Q: What does r²SCAN give for the complex formed by a nitrogen dopant on an oxygen site and an yttrium dopant on a hafnium site in polar orthorhombic HfO2 (Pca21, no. 29) (charge +2, at a 3-fold site of O, C1 symmetry, atom: the defect's N, with 2 O and 2 Hf as neighbours)?
A: The maximum eigenvalue of the atom's 3×3 on-site Hessian block (all other atoms frozen) is 33.9 eV/Å², the second-largest eigenvalue of the single-atom Hessian (all other atoms frozen) is 17.4 eV/Å² and the on-site force constant along the softest direction (all other atoms fixed) is 15.1 eV/Å².

Q: What does r²SCAN give for the complex formed by a silicon dopant on an yttrium site and a silicon dopant on an yttrium site in bixbyite O3Y2 (charge +2, C1 symmetry, atom: the other of the defect's two Si, with 4 O as neighbours)?
A: The maximum eigenvalue of the atom's 3×3 on-site Hessian block (all other atoms frozen) is 40.3 eV/Å², the second-largest eigenvalue of the single-atom Hessian (all other atoms frozen) is 33.5 eV/Å² and the on-site force constant along the softest direction (all other atoms fixed) is 32.0 eV/Å².

Q: What does r²SCAN give for Li on Al's site next to Si on Al's site in wurtzite AlN (P63mc) (charge 0, C1 symmetry, atom: the defect's Si, with 4 N as neighbours)?
A: The maximum eigenvalue of the atom's 3×3 on-site Hessian block (all other atoms frozen) is 37.4 eV/Å², the second-largest eigenvalue of the single-atom Hessian (all other atoms frozen) is 29.4 eV/Å² and the on-site force constant along the softest direction (all other atoms fixed) is 28.1 eV/Å².

Task: estimate the r²SCAN result for the complex formed by substitutional boron and substitutional magnesium in cubic diamond (C) (charge 0, Cs but nearly C3v symmetry, atom: the defect's B, with 3 C and 1 Mg as neighbours).
Answer: maximum eigenvalue of the atom's 3×3 on-site Hessian block (all other atoms frozen) 43.5 eV/Å², second-largest eigenvalue of the single-atom Hessian (all other atoms frozen) 41.6 eV/Å² and on-site force constant along the softest direction (all other atoms fixed) 33.7 eV/Å²